Calculated properties

Calculations on ordered Mg₀.₅Cd₀.₂₅Zn₀.₂₅S (space group P3m1) (P3m1 ordered phase, 10% dissimilar pairs) with GGA-PBEsol yield a total energy with respect to the P3m1 configuration with 20% unlike-atom pairs of -0.152 meV/atom.
With HSE, we obtain for NbMo2SiC4 (space group P3m1) (P3m1 order with 30% unlike pairs) (remark: doubtful: it includes the strain energy of another functional's geometry) a total energy with respect to the P3m1 configuration with 20% unlike-atom pairs of 12.20 meV/atom.
With PET-MAD-S 1.6 (machine-learned potential), we obtain for W₂MoSiC₄ (space group P3m1) (P3m1 ordered phase, 10% dissimilar pairs) a total energy with respect to the P3m1 configuration with 20% unlike-atom pairs of -46.80 meV/atom.
Calculations on ordered Mg₀.₂₅Cd₀.₅Hg₀.₂₅Te (space group P3m1) (P3m1 ordered phase, 10% dissimilar pairs) with GGA-PBEsol yield a total energy with respect to the P3m1 configuration with 20% unlike-atom pairs of -1.126 meV/atom.
With r²SCAN, we obtain for Hf2TiSiC4 (space group P3m1) (P3m1 order with 10% unlike pairs) a total energy with respect to the P3m1 configuration with 20% unlike-atom pairs of -39.67 meV/atom.